Ru2CrSn [Fm-3m], (110) surface, ending in Ru2CrSn over Ru2CrSn by r2SCAN → atom-projected moment m of the Cr atoms closest to the surface 2.84 μ_B
rutile-type PdF2 (102), outermost layer F, subsurface Pd by r2SCAN → atom-projected moment m of the Pd atoms closest to the surface 0.10 μ_B